Calculated properties

With DFT-r2SCAN, we obtain for cubic Mn2HfO7 [No. 205] an elastic shear modulus of 29 GPa and an elastic modulus (E) of 77 GPa.
With DFT-r2SCAN, we obtain for a neutral O vacancy in SrLa3CoTi3O12 [P1] (O-rich) a formation enthalpy of 5.6 eV.
With RPBE, we obtain for tetragonal YZr8N9 [No. 139] (slab: large) an energy of hydrogen adsorption with the revised Perdew–Burke–Ernzerhof (RPBE) functional of -0.18 eV.
Calculations on tetragonal V2W10N13 [No. 139] with DFT-r2SCAN yield a heat of formation of -0.6 eV per atom.
With G0W0@r2SCAN, we obtain for chalcopyrite BeGeAs2 a calculated difference between the direct and fundamental G0W0 band gaps without excitonic effects of 0.37 eV.
Calculations on Mg3TeO6 [R-3] with DFT-HSE06 yield a calculated band-gap energy of 5.1 eV.
With DFT-r2SCAN, we obtain for NaPt4Si3 [P4/mmm] a net magnetic moment μ of 0.0 Bohr magnetons per atom.
Calculations on a (001) slab of tetragonal Ca9W2O9 [No. 129] with DFT-r2SCAN yield a specific surface energy of 0.8 J/m^2.